formula & space group & case & functional & result \\
\hline
InGeSe3 & P-31m & at T = 300 K & r²SCAN+rVV10 & median speed (heat carriers along the best direction) 1.9 km/s; median lifetime (heat carriers along the best direction) 16 ps \\
Mn2O5P & Pnma & - & r²SCAN+U and HSE06 & strongest infrared line 943 cm-1; strongest infrared line's intensity 988 km/mol; total infrared intensity 6443 km/mol; highest polar longitudinal frequency 1208 cm-1 \\
Cr3Ca2O8 & P-1 & - & r²SCAN+U & mean on site force constant (Ca) 137 N/m; mean on site force constant (Cr) 409 N/m; mean on site force constant (O) 213 N/m \\
Nb5N6 & P63/mcm & at 300 K & r2SCAN & frequency below which heat is carried (50%) 128 cm-1; frequency below which heat is carried (90%) 239 cm-1 \\
HgZnS2 & Cm & - & r2SCAN & electron Frohlich coupling 0.579; electron polaron binding 15 meV; electron polaron mass 0.13 m_e; hole Frohlich coupling 1.21; hole polaron binding 33 meV; mean longitudinal polar phonon 26 meV \\
BYF & C2/m & at T = 600 K & r2SCAN & median free path (heat carriers) 3.6 nm; median speed (heat carriers) 2.5 km/s; median lifetime (heat carriers) 1.5 ps \\
C4H14F5InN2 & Ibam & electrons & r²SCAN with spin–orbit coupling & Seebeck coefficient at 900 K (doping 1e+18 per cm³) -689 μV/K; Seebeck coefficient at 900 K (doping 1e+19 per cm³) -491 μV/K; Seebeck coefficient at 900 K (doping 1e+20 per cm³) -294 μV/K; Seebeck coefficient at 900 K (doping 1e+21 per cm³) -108 μV/K \\
barium zinc fluoride & Cmc21 & - & r2SCAN & rms displacement along one axis at 0 K (Ba) 0.042 Å; rms displacement along one axis at 0 K (Zn) 0.043 Å; rms displacement along one axis at 0 K (F) 0.068 Å \\